When ZnRuPt3 (P2/c, monoclinic) (superlattice period 2 + 2) is calculated with DFT (r2SCAN), the theoretical band gap is 0.0 eV.
We ran SG4 on Ca4AgAuN2 (C2/m, monoclinic) (superlattice period 2 + 2) and found that its energy of formation is -0.7 eV/atom.